First-principles data

formula  space group  case  theory  remark  result
F-exchanged Si(100)-(2×1):Cl (one Cl per dimer atom) with 1.7 Cl per nm² converted to F  -  simulation cell with a 1.18 nm² cross-section parallel to the surface  r2SCAN+rVV10  this method missed its lab check on level shifts  vacuum level offset between the modified and unmodified surfaces (modified minus unmodified), referenced to the bulk-like region of the slab 0.11 eV
non-crystalline InGaZnO4  -  Zn atom (bonded to 4 O; 3.32 Å from the defect) at an O vacancy holding two H (charge +2; as one H on metal and a hydroxyl; the missing O was bonded to 2 In and 1 Zn; nearest metals In at 2.0 Å, In at 2.3 Å, Zn at 2.7 Å, Ga at 3.4 Å and Ga at 3.6 Å)  r²SCAN  not checked against measurements; a learned potential made the glass; the structure isn't a minimum in HSE06; without the cell's charged background, about 0.2 eV higher per unit of positive charge; with the core hole its sign may differ  initial-state Zn 1s binding energy relative to the average for zinc in the defect-free film 0.40 eV; Zn 1s BE shift (initial state only, same atom, defective minus pristine) 0.08 eV
bare NiSi(010), in the setting Pnma, whose b is the shortest axis  -  surface Si atom (bonded to 4 Ni and Si, and to F of the adsorbate; 0.1 Å above the adsorbate-free surface's top heavy atom; one of 2 alike) beside reacted F2 (split into 2 × F (on Si)), coverage 0.89 per nm²  r2SCAN+rVV10  the thin slab distorts; the surface is metastable, as it has a lower form; other products may be lower  shortest Si–Ni bond 2.26 Å; d_max(Si–Ni) 2.44 Å; Si-Si bond distance 2.48 Å; interatomic distance of the Si-F bond (substrate to adsorbate) 1.60 Å
freestanding (100)-oriented HfO2 thin film 6 cation layers thick, cut from the ferroelectric orthorhombic Pca2_1 phase  -  polar c direction, nothing adsorbed, each 51 Å² 1×2 cell with 1 O vacancy and 2 Al in place of Hf, Al in the top cation plane  one-shot HSE06 on r2SCAN+rVV10 orbitals and geometries  the same calculation in r2SCAN+rVV10 missed its lab check; the doped film is only metastable; the doped film is only metastable with the dopants in the middle  segregation energy E_seg relative to the slab centre (negative = favourable) -1.078 eV per Al
monoclinic HfO2  P21/c  interstitial Cu, net spin 0 μB at charge +3 and 1 μB at charge +2  HISS  the host also self-traps holes; such barriers missed their lab check, and real ones can be far lower  classical barrier for hole capture at charge state +2 (configuration-coordinate diagram) 0.02 eV; ΔE_b for h⁺ capture (Marcus), initial charge state +2 0.02 eV
pristine TiN(100) against an amorphous SiO2 surface carrying 4.1 OH groups per nm²  -  initial uptake of Mo(C6H6)2 after the inhibitor (dimethylamino)trimethylsilane (100 Pa; a layer with a one-molecule gap in each cell wherever it stays), p_precursor = 10 Pa  transition-state theory on r2SCAN+rVV10 (no better than guessing on published processes)  this method missed its lab check on sticking probabilities; first steps on ideal surfaces, not a film's selectivity; one patch of a glass that a learned potential made; the slab has a lower form; this approach missed its lab check on selectivity; uptake on SiO2 is rough  log10 of the uptake rate on TiN(100) over that on SiO2 at 150 °C 14.7; log10 of the uptake rate on TiN(100) over that on SiO2 at 250 °C 12.8
loss of one H atom from adsorbed SiH2I to the Cu(111) surface, leaving SiHI* and H*  -  -  optB88-vdW//rev-vdW-DF2  not checked against measurements  ΔE of reaction with adsorbates at infinite separation 0.23 eV
non-crystalline Ga2O3  -  O atom (bonded to 3 Ga; 3.77 Å from the defect) at interstitial H (charge +1; as a hydroxyl; nearest metals Ga at 2.4 Å, Ga at 2.6 Å, Ga at 2.6 Å, Ga at 3.1 Å and Ga at 3.4 Å)  LAK on r2SCAN geometries  such values missed their lab check; a learned potential made the glass; includes a lasting rearrangement of the glass  C_Q(¹⁷O) 5.63 MHz
reaction SiH2(SiH3)-SiH3 + OH⁻ (Si-Si cleavage, aqueous, Si cluster model)  -  associative pathway, 3 additional explicit waters, etchant concentration 1 mol/L  ωB97M-V/SMD//B3LYP-D4  this method missed its lab check; the change with temperature is unreliable  activation free energy at 80 °C (largest rise from the reactants or any earlier minimum) 63.5 kJ/mol; log10 of the per-bond transition state theory rate in s⁻¹ at 80 °C in 1 M etchant 3.5
IrH(PF3)* dissociation to Ir(PF3)* + H* on the IrAl(110) surface exposing both Al and Ir  -  -  rev-vdW-DF2  this method puts whole depositions too far uphill  ΔE of reaction with adsorbates at infinite separation 0.20 eV
polar orthorhombic (Pca21) ZrO2 with Ca on 3.12% of the cation sites and Mo on 3.12% of the cation sites  -  stress-free, one quasi-random Zr30CaMoO64 cell  HSE06  not checked against measurements  a-axis length 5.306 Å; lattice parameter b 5.065 Å; c-axis lattice constant 5.096 Å
(101) face of alpha-cristobalite SiO2 carrying 4.9 hydroxyls per square nanometre as single silanols  -  C atom (bonded to H and 2 C; one of 4 alike) of intact adsorbed ScCp3, surface coverage 0.61 nm⁻²  r2SCAN on r2SCAN+rVV10 geometries  partly dissociated, with a bond stretched by over 18%  Bader atomic charge q(C) in the electronic ground state -0.04 e; Bader charge of C with the core hole (hole charge included) -1.26 e; extra electrons in the adsorbate's Bader volumes with the core hole relative to the ground state (overestimate of charge transfer) 0.08; spread of the C 1s initial-state shifts across like atoms (highest minus lowest) 0.14 eV
step in which adsorbed CH2C(C)O and adsorbed O react to give adsorbed CHC(C)O and adsorbed OH on Mo(111)  -  -  rev-vdW-DF2  the barrier may be too low, as DFT didn't follow the whole path  d(C–H) at the transition state for the bond being cleaved 1.53 Å; forming H-O bond distance at the TS 1.11 Å; magnitude of the imaginary vibrational wavenumber at the saddle point, slab kept rigid 531 cm^-1; net adsorbate charge at the transition state from Bader analysis -2.68 e; ZPE difference between transition state and initial state -0.15 eV
corundum (alumina)  -  tungsten substituting for aluminum (W_Al)  DD-RSH-CAM  spin-orbit coupling matters here, and is left out; less sure for a partly filled d or f shell; the host's gap may be too wide  transition level ε(-/0) measured from the VBM 8.54 eV; transition level ε(-/0) measured down from the CBM 1.44 eV; transition level ε(2-/-) measured from the VBM 8.99 eV; transition level ε(2-/-) measured down from the CBM 0.99 eV
amorphous Si3N4 with 4.3 NH2 and 4.3 NH per nm²  -  3-hexyne adsorbed, 1.16 nm² cell  HSE06-D3(BJ)//r2SCAN+rVV10  not checked against measurements; one patch of a glass that a learned potential made; the slab has a lower form  adsorption energy for molecular (undissociated) adsorption, negative if favourable -0.83 eV
reaction Ru(CH3)Cp(CO)2(g) + 8 O2(g) → Ru(s) + 6 CO2(g) + 2 CO(g) + 4 H2O(g)  -  -  r2SCAN+rVV10//rev-vdW-DF2  this method missed its lab check, putting depositions too far uphill  ΔE_el for the reaction -31.46 eV; Gibbs reaction energy at 200 °C, all gases at 1 bar each -33.15 eV; Gibbs reaction energy at 300 °C, all gases at 1 bar each -33.52 eV; Gibbs reaction energy at 400 °C, all gases at 1 bar each -33.90 eV
Ga3Hf2  Fdd2, #43  geometry optimized at the r²SCAN level, axis convention c < a < b  PBEsol  -  ρ₀λ product along a (constant mean free path approximation) 22.4 ×10⁻¹⁶ Ω m²; ρ₀λ product along b (constant mean free path approximation) 25.5 ×10⁻¹⁶ Ω m²; resistivity–mean free path product for transport along c, constant-λ approximation 13.1 ×10⁻¹⁶ Ω m²; ratio λ/⟨σ⟩ of mean free path to direction-averaged conductivity (constant λ) 18.8 ×10⁻¹⁶ Ω m²
Ti-doped polar orthorhombic HfO2 (Pca2₁) with Ti on 9.38% of cation sites  -  fully relaxed, single Hf29Ti3O64 SQS  LDA  -  mean static relative permittivity at constant strain 24.0; static k value along the long a-axis at fixed strain 21.5; clamped static relative permittivity along b 26.4; static dielectric constant along the polar c axis at fixed strain 24.1
a free-standing (001) film of 5 cation layers cut from anatase (I41/amd) TiO2  -  bare  one-shot HSE06 on r2SCAN+rVV10 orbitals and geometries  this method missed its lab check; the k-mesh can miss a band edge  ionisation potential from the bulk valence band maximum averaged over the two faces 7.92 eV
perovskite-structured LaAlO3  -  epitaxial (001) film, -1% in-plane biaxial strain, I4/mcm symmetry  r2SCAN+rVV10  not checked against measurements  O weight at the valence band maximum (VBM) 0.96; fraction of La character at the bottom of the conduction band 0.90; fraction of O character at the bottom of the conduction band 0.10
Ir (iridium)  Fm-3m, #225  substitutional lead (Pb_Ir)  LAK + defect scattering theory  -  Δρ_0/c in the dilute limit 4.45 μΩ cm per at.%
enargite-type Cu3SbS4  -  r2SCAN-relaxed structure, c < b < a  LAK  its Fermi surface is small, so slight doping could change this greatly; it has a gap, or nearly one, in some functional, so may be no metal  average Fermi velocity 3.04 ×10⁵ m/s
alpha-cobalt  -  substitutional titanium (Ti_Co)  RPBE  this method missed its lab check  ΔE_f at a hydrostatic volume change ΔV/V_0 = -1.5% 67 meV; ΔE_f at a hydrostatic volume change ΔV/V_0 = +1.5% -66 meV; formation energy shift under -2% in-plane biaxial strain on (001) 113 meV; formation energy shift under +2% in-plane biaxial strain on (001) -117 meV; change in defect formation energy at -1% strain under uniaxial stress along [100] 16 meV; change in defect formation energy at +1% strain under uniaxial stress along [100] -16 meV
the gas-phase reaction SnMe3(NEtMe) → SnMe3(NHMe) + C2H4  -  -  transition-state theory on PBE0-D3(BJ)  not checked against measurements  log10 of the high-pressure-limit rate constant in s⁻¹ at 200 °C -13.4; log10 of the high-pressure-limit rate constant in s⁻¹ at 300 °C -8.7; log10 of the high-pressure-limit rate constant in s⁻¹ at 400 °C -5.4